First-principles data

According to PBEsol, Si: silicon with 1 Ga, 1 N and 2 H added, and 1 Si removed, structure ee28ef has an energy from the start of -3.12 eV. According to PBEsol, GaN: GaN with 3 F added and 1 Ga removed, in charge state +1, structure 7590cc has an energy from the start of 1.25 eV. At the PBEsol level, HfO2: polar orthorhombic HfO2 with 1 Al added, and 1 Hf and 2 O removed, in charge state +1, structure 17bbc5 shows an energy from the start of -0.16 eV. At the r2SCAN level, MoSe2: monolayer MoSe2 with 1 F, 1 Mo and 1 O added, and 1 Se removed, structure 2d5a48 shows an energy from the start of -6.21 eV. According to PBEsol, InSe: monolayer InSe with 3 S added and 1 Se removed, structure 2ef9c7 has an energy from the start of -1.97 eV. At the PBEsol level, ZrO2: monoclinic ZrO2 with 2 N and 3 H added, in charge state +1, structure 8343ca shows an energy from the start of -1.10 eV. According to PBEsol, InP: InP with 1 Be, 1 Mg and 2 H added, and 2 In removed, structure 841a49 has an energy from the start of -0.40 eV. According to r2SCAN, SiO2: α-quartz with 1 C and 2 H added, in charge state +2, structure ea270c has an energy from the start of -0.30 eV.